DFT-PBEsol run on 2H-copper aluminum oxide, (0001) in-plane biaxial strain of +2%, no out-of-plane cell relaxation (remark: doubtful) finished: mean biaxial stress (tension positive) = 6.939 GPa